- Co5Ni3Pt2 [Amm2]: PBEsol density ρ 12.40 g/cm^3, average nearest-neighbor distance 2.473 Å, unit-cell parameter a 4.075 Å, b-axis length 2.588 Å, cell parameter along the c axis 21.87 Å, ⟨dNN⟩ (Pt site, 12-fold coordination) 2.560 Å
- Cr2P [Pnma]: PBEsol formation energy per atom -0.44 eV per atom
- C4H6O2 [Fdd2], at 2 gigapascals: rVV10 orientationally averaged effective hole mass (harmonic average) 4.673 mₑ
- In3NbP2Cl2 [Fmm2]: r2SCAN+rVV10 average DOS within approximately ±0.2 eV of the Fermi level 0.098 states/eV per atom
- ZrPdAg [I4mm]: PBEsol (remark: without LO-TO splitting) maximum zone-center phonon frequency (no LO-TO splitting) 202 cm^-1
- NbW2S6 [Cm]: optB88-vdW (remark: doubtful: it includes the strain energy of another functional's geometry) formation energy per atom -1.11 eV per atom
- Sn9Si2C [P3m1], -1.6% [1-100] uniaxial strain: r2SCAN atomic volume 29.0 Å³ per atom
- 6R-TaSe2, at 1.5 gigapascals: r2SCAN+D3(BJ) average DOS within approximately ±0.2 eV of the Fermi level 0.574 states/eV per atom
- Na6Fe2O5 [Cm]: r2SCAN formation energy per atom -1.51 eV per atom
- La2NiAs [Pnma]: r2SCAN formation energy per atom -1.01 eV per atom
- MnCo4Al5 [P4/mmm], +0.75% [100] uniaxial strain: PBEsol+DMFT maximum dynamically screened moment of a d shell in the paramagnetic state 1.996 μB, maximum equal-time d-shell moment 2.589 μB
- ordered Hf0.8Zr0.2S2 [C2/m], sheared by +3% between the [010] and [001] axes: r2SCAN+D3(BJ) average nearest-neighbor distance 2.526 Å, shortest Zr–neighbor distance in the first coordination shell 2.543 Å, first-shell Zr bond distance (max.) 2.570 Å